formula & space group & case & method & q$_{Bader}$(V) at the transition state [e] & m_V at the TS [Bohr magnetons] & relaxation volume ΔV$_{rel}$ at the transition state [Å³] & d$_{min}$(V-Si) at the TS [angstrom] \\
\hline
zirconium disilicide & Cmcm, orthorhombic & vanadium diffusion by exchange with a vacancy, substitutional on the Zr site, bound to V_Zr, lattice parameters c < a < b & r²SCAN & 0.85 & 0 & -2.4 & 2.30 \\